{"formula": "α-Al2O3", "sg": "R-3c", "case": "C on Al's site next to Si on Al's site, charge 0, atom: Si with 6 O at 1.76 to 1.87 Å, part of the defect", "xc": "r²SCAN ΔSCF", "remark": "such values missed their lab check; the frozen core may make Si's shifts 10 to 20% too large", "core-level Si 2p binding-energy shift (relative to Si on Al's site at charge +1) [eV]": -0.94, "initial-state part of the Si 2p shift (relative to Si on Al's site at charge +1) [eV]": -0.98, "final-state (screening) part of the Si 2p shift (relative to Si on Al's site at charge +1) [eV]": 0.04}
{"formula": "m-HfO2", "case": "Y_Hf–La_Hf complex, charge -1, spin 1/2, about C1 symmetry, nucleus: O with 3 Hf at 2.13 to 2.21 Å and 1 La at 2.43 Å, 4.44 Å from the atom with the most spin", "xc": "r²SCAN on HSE06 geometries", "remark": "this charge is never the stable one; in a test radical the isotropic part was over 25% off the all-electron value", "isotropic ¹⁷O hyperfine coupling a [MHz]": -4.45, "axial ¹⁷O hyperfine coupling b (A∥ = a + 2b) [MHz]": -3.19}
{"formula": "α-cristobalite SiO2(101) with a single-silanol surface concentration of 4.9 × 10¹⁴ cm⁻²", "case": "reaction O-Si(OEt)3* + H2O2 → O-Si(OEt)2(OOH)* + EtOH (co-reactant's ligand exchange; following O-H* + Si(OEt)4 → O-Si(OEt)3* + EtOH; the grafted Si is bonded to one O of the surface), slab area 1.63 nm² per cell", "xc": "HSE06-D3(BJ)//r²SCAN+rVV10 with a CCSD(T) cluster correction", "remark": "not checked against measurements", "adsorption energy before reaction (negative if bound) [eV]": -0.63, "reaction energy (from the separated reactants to the separated products) [eV]": 0.47, "reaction energy (from the separated reactants to the adsorbed products, before desorption) [eV]": -0.36, "desorption energy of the gaseous product [eV]": 0.82}
{"formula": "the reaction CH3CH2OH* → CH2CH2OH* + H* on Ru(0001) precovered with 1.3 dmpd per nm²", "case": "1.59 nm² cell, dmpd: 2,4-dimethylpentadienyl", "xc": "RPBE//rev-vdW-DF2", "reverse activation barrier from the separately adsorbed products [eV]": 0.77}
{"formula": "N2O* dissociation to N2* + O* on CO/Mo(110) with 10.7 CO species/nm²", "case": "cell cross-section 1.12 nm^2", "xc": "rev-vdW-DF2", "remark": "this method missed its lab check on clean surfaces' barriers; the layer rearranges into a higher form than its reference, and a lower one may exist; any barrier to entering the layer is left out", "energy of the transition state relative to the gas-phase reactant [eV]": -1.15}